Calculated properties

| Crystal | Symmetry | Theory | Mean bond length at the Ce site for 13-fold coordination [Å] |
|---|---|---|---|
| Mg4LaCePtCu | Amm2 | GGA-PBEsol | 3.295 |